Compound  Symmetry  Functional  Electronic DOS in a window of about ±0.4 eV centered on the Fermi energy [states/eV per atom]  Spin polarization near the Fermi level [%]  Maximum atom-resolved spin moment [μB]
tetragonal MgFe₂Pd₉  No. 123  N12  0.978  -35.41  3.081